First-principles data

HSE06 gives Cu₂ZnSnTe₃Se (space group Cm) a calculated minimum direct band gap of 0.57 eV, a mass density of 5.83 g/cm³ and an E_hull (compound itself excluded from the hull) of 22 meV per atom. r²SCAN+rVV10 gives Cs₂SiSe₂S (space group C2/m) a mass density of 3.80 g/cm³, an E_hull (compound itself excluded from the hull) of -3 meV per atom and a cohesive energy E_c of 3.72 eV/atom. r²SCAN+rVV10 gives InSn₄Te₅ (space group R3̄m) a shear modulus G of 24 GPa and a Young's modulus of 63 GPa. HSE06 with spin-orbit coupling predicts that TlTeS (space group P1) has a HSE06 spin splitting at the conduction band minimum of 36 meV, a HSE06 k-linear spin-splitting coefficient at the CBM of 0.54 eV Å, a proportion of Rashba-type spin texture at the CB edge calculated with HSE06 of 36 %, a single-axis share of the spin texture at the conduction band minimum in HSE06 of 60 %, an overall proportion of CBM spin polarization along one axis from HSE06 of 59 % and a HSE06 VBM valley splitting of 0.000 meV. r²SCAN gives MnNi₄Al₃ (space group R3̄m) a mass density of 6.50 g/cm³, an E_hull (compound itself excluded from the hull) of 8 meV per atom, a cohesive energy E_c of 4.65 eV/atom and a DOS at E_F of 0.56 per eV per atom. r²SCAN predicts that V₆AuGa (space group Pm3̄) has a largest site-resolved magnetic moment of 1.09 μ_B, a net magnetization of 0.00 T, an unsigned degree of spin polarisation at E_F of 0.00 % and a ferromagnetic stabilization energy relative to the lowest competing magnetic order of -22 meV per magnetic atom. r²SCAN gives the (105) surface plane of ThCr2Si2-type SrPd₂Sb₂ (space group I4/mmm) a WF of 3.49 eV. PBEsol, quasi-harmonic to first order predicts that Mg₂Co₅B₄ (space group Fmmm) has a PBEsol coefficient of linear thermal expansion (CLTE) at 300 K, averaged over the three axes of 7.5 ×10⁻⁶ K⁻¹, an average α_L (PBEsol, 300–1000 K) of 8.9 ×10⁻⁶ K⁻¹, a GGA-PBEsol mean Grüneisen coefficient at 300 K of 1.21 and an isochoric thermal pressure coefficient at 300 K calculated with the PBEsol functional of 3.93 MPa/K. r²SCAN predicts that the (0001) surface of SrNi2Al9 (space group P6/mmm) (no spin) has a surface energy γ of 1.15 J/m2. r²SCAN, from the optical spectrum gives Pm₂SCl₂ (space group R3̄m) an intraband plasma frequency of 3.36 eV. Boltzmann equation in the hybrid HSE06 gives Ga₄Al₂O₉ (space group P3̄c1) a HSE06 coherence fraction κ_C/(κ_P + κ_C) at 300 K of 6.44 %, a κ_L anisotropy (max/min) at 300 K from the HSE06 phonon BTE of 1.32, a lowest principal lattice thermal conductivity (LTC) at 300 K from an HSE06 phonon BTE calculation of 10.90 W m⁻¹ K⁻¹, a mean fractional phonon linewidth ⟨Γ/ω⟩ at T = 300 K from HSE06 of 1.6 % and a HSE06-BTE ⟨κ_l⟩ at 300 K of 12.04 W m⁻¹ K⁻¹. r²SCAN+rVV10, with independent particles predicts that Ag₇Te₃S (space group Cm) has a film k at 365 nm of 1.65 and a real part of the film's complex refractive index at 365 nm of 3.04. r²SCAN+D4 predicts that Ge₅As₂Te₈ (space group P3̄m1) has a magnetic moment of 0.00 μ_B/atom. r²SCAN+rVV10, from the elastic constants predicts that InGeSe (space group R3̄m) has a polycrystalline longitudinal sound velocity of 3.39 km/s, a polycrystalline transverse sound velocity of 1.95 km/s and an elastic Debye temperature of 207 K. r²SCAN gives Mn₇GeN₂ (space group P4/mmm) a mass density of 6.37 g/cm³, an E_hull (compound itself excluded from the hull) of 20 meV per atom, a cohesive energy E_c of 3.94 eV/atom and a DOS at E_F of 0.50 per eV per atom. r²SCAN+DMFT at 600 K with a fixed double counting, paramagnetic, with an assumed rate for phonons predicts that Mn₃Co₄Si (space group I4/mmm) has a dc resistivity ρ at T = 600 K (DMFT) of 172 μΩ-cm and a paramagnetic DMFT Seebeck coefficient at 600 K of 11 μV K⁻¹. r²SCAN gives Be2C (space group Fm-3m) a bulk modulus B_0 of 207 GPa. AMSET without the carriers' screening of phonons (r²SCAN's bands fitted to HSE06's, with spin-orbit coupling) predicts that LaGaOSe₂ (space group Pca2₁) has a fraction of electron scattering due to polar phonons in the pure crystal at 900 K of 92 %, an AMSET n-type PF_best/PF_worst at 900 K and the optimal doping for the best axis of 5.6, an n-type PF_max at 900 K (AMSET, best axis) of 2.8 μW/(cm K²), an electron conductivity σ_n at 900 K (10¹⁹ electrons/cm³, AMSET) of 2 S/cm and an electron mobility at n = 10¹⁹ cm⁻³ and 900 K (AMSET) of 1 cm2/V·s. r²SCAN gives Cd₃Te₂S (space group P3m1) a phonon thermal conductivity κ_ph in the direction where it is highest, from the Boltzmann equation with r2SCAN at 300 K of 3.59 W m⁻¹ K⁻¹, a directionally averaged lattice thermal conductivity κ_l at 300 K for a monoisotopic composition (Peierls–Boltzmann equation, r2SCAN) of 3.59 W m⁻¹ K⁻¹, a Γ_4ph/Γ_total of heat-carrying phonons at 300 K (r2SCAN, BTE) of 27.3 %, a phonon MFP at 50% of cumulative κ_L at 300 K from the Boltzmann transport equation with r2SCAN of 110.1 nm, a lattice thermal conductivity along the a axis at 300 K from the Boltzmann transport equation with r2SCAN of 3.59 W m⁻¹ K⁻¹ and a r2SCAN lattice thermal conductivity κ_L in the b direction at 300 K from the phonon Boltzmann equation of 3.59 W m⁻¹ K⁻¹. r²SCAN gives RbY₃S₄ (space group R3̄m) (spin-orbit: if heavy) a ρ_ph(300 K) along the most conductive axis of 59.20 μΩ-cm, a maximum-to-minimum directional resistivity ratio of 8.80, a r2SCAN Ziman electron-phonon resistivity at 77 K, SOC-corrected where applicable of 14.99 μΩ-cm, a temperature coefficient of the phonon-limited resistivity at 300 K (r2SCAN, with any spin-orbit correction) of 0.356 % per K, a r2SCAN Drude scattering time τ of electrons at 300 K, including any SOC correction of 5.2 fs and a r2SCAN plasma energy including any spin-orbit correction of 3.36 eV. r²SCAN predicts that Zr3Cu4Si2 (space group P-62m) has a mass density of 7.01 g/cm³, an E_hull (compound itself excluded from the hull) of -12 meV per atom, a cohesive energy E_c of 5.22 eV/atom and a DOS at E_F of 0.37 per eV per atom. r²SCAN gives La₄PdCu₃ (space group Pmm2) (remark: the magnetic order is undecided) a largest site-resolved magnetic moment of 0.06 μ_B, a net magnetization of 0.02 T and an unsigned degree of spin polarisation at E_F of 1 %. Boltzmann equation in r²SCAN+U predicts that CaVO₂ (space group R3̄m) (remark: without scattering by spins) has a lattice thermal conductivity anisotropy κ_max/κ_min at 300 K (r2SCAN+U, BTE) of 1.23, a lattice thermal conductivity along the least conductive direction at 300 K (BTE, r2SCAN+U) of 26.99 W m⁻¹ K⁻¹, a directionally averaged κ_L at 300 K (BTE, r2SCAN+U) of 31.05 W m⁻¹ K⁻¹ and an average κ_lat (r2SCAN+U, 300 K, grain size 20 nm) of 10.3 W m⁻¹ K⁻¹. Boltzmann equation in r²SCAN, with Li's mass set to 63.5 predicts that Li₂InAlTe₄ (space group I4̄) (temperature: 300, mass of: Li, mass: 63.5) has an orientation-averaged phonon thermal conductivity at 300 K from the Boltzmann transport equation using r²SCAN and a modified mass for one element of 3.20 W m⁻¹ K⁻¹, a r2SCAN Boltzmann-transport lattice thermal conductivity κ_l along the best-conducting direction at 300 K after mass substitution on one element of 3.72 W m⁻¹ K⁻¹, a lattice thermal conductivity along the least conductive direction at 300 K (BTE, r2SCAN, one element's atomic mass modified) of 2.94 W m⁻¹ K⁻¹, a ratio of maximum to minimum directional lattice thermal conductivity at 300 K from the Boltzmann transport equation with r2SCAN and an altered atomic mass for one element of 1.26, a r2SCAN BTE isotope-pure κ_ph at T = 300 K, averaged over directions, with one element assigned a different mass of 3.25 W m⁻¹ K⁻¹ and a r²SCAN BTE mode-averaged phonon linewidth normalized by frequency at 300 K with mass substitution on one element of 1.35 %.